{"formula": "α-Mg3Sb2(0001)/trigonal SnSe2(0001) interface", "xc": "r2SCAN+rVV10", "ideal work of separation (W_sep) [J m⁻²]": 0.718, "shortest interatomic distance across the interface [Å]": 2.66, "interface dipole Δ [eV]": -1.98}
{"formula": "cubic Ca(100)/Ruddlesden-Popper Ca3Ti2O7(100) interface", "xc": "r2SCAN+rVV10", "shortest interatomic distance across the interface [Å]": 2.20, "interface dipole Δ [eV]": 1.24}
{"formula": "trigonal PtSe2(0001) deposited on trigonal BaMg2P2(0001)", "xc": "r2SCAN+rVV10 with HSE06 band edges", "remark": "this method failed a lab check: a barrier's change between two metals on one substrate", "electron Schottky barrier [eV]": 1.43, "hole Schottky barrier [eV]": 0.323}
{"formula": "cubic NiAl(110)/cubic In2O3(110) interface", "xc": "r2SCAN+rVV10", "remark": "this method failed a lab check: work of separation", "ideal work of separation (W_sep) [J m⁻²]": 2.15}